DFT results

| crystal | symmetry | system | method | remark | ionization potential [eV] | experiment |
|---|---|---|---|---|---|---|
| AlBAsSb (11-20) | R3m, #160 | t_film = 3.9 Å | PBE | - | 5.2 | - |
| zinc-blende CdS (110) | - | t_film = 10.5 Å | PBE | - | 6.0 | CdS (phase not stated): ionisation energy = 6.7 eV (single crystal, (110) face, 1x1 surface) |
| MnP2GeSe6 | - | nanosheet | HSE06 | - | 5.9 | - |
| CaCuP (11-20) | P63/mmc, #194 | t_film = 4.0 Å | PBEsol | - | 3.8 | - |
| 4H-Ge (0001) | - | 13.4 Å layer with hydrogen surface passivation | LDA | - | 3.9 | - |
| SnPb3S2Se2 | - | nanosheet | r2SCAN | doubtful | 4.3 | - |
| Ga2PAs (001) | C2/m, #12 | t_film = 6.7 Å | PBEsol | - | 5.0 | - |
| SrF2 | - | (111) film, about 10 Å thick, with Cl for the outermost F | revPBE | - | 8.5 | - |
| Hf4Zr2Se7S5 | - | nanosheet | RPBE | - | 5.7 | - |
| CaO (001) | - | t_film = 19.4 Å | PBEsol+D3(BJ) | - | 4.1 | - |
| Pb3Sn2SeTe4 | I4mm | (100) surface, 4.5 Å film | PBE | - | 4.6 | - |
| Al6P4SbAs (010) | Cm, #8 | t_film = 17.9 Å | HSE06@PBE | - | 5.5 | - |
| chalcopyrite LiInTe2 (110) | - | t_film = 9.2 Å | rev-vdW-DF2 | - | 5.7 | - |
| Li2Ag2Cl3Br (11-20) | R3m, #160 | t_film = 7.6 Å | PBEsol | - | 6.1 | - |
| Ga2SeS | R3m, #160 | nanosheet, 3-layer | PBE | doubtful | 4.9 | - |
| CaGaGeH (11-20) | P3m1, #156 | t_film = 6.2 Å | revPBE | - | 4.0 | - |